AuPbSn (P63mc, no. 186)
functional: r2SCAN+rVV10
mass per unit volume: 11.17 g/cm^3
crystal binding energy relative to isolated atoms: 3.51 eV per atom
total density of states (TDOS) at EF: 0.453 per eV per atom

CoDyGe3 (I4mm, no. 107)
functional: r2SCAN
mass per unit volume: 8.40 g/cm^3
ΔE vs. competing phases: 32 meV per atom
total density of states (TDOS) at EF: 0.29 per eV per atom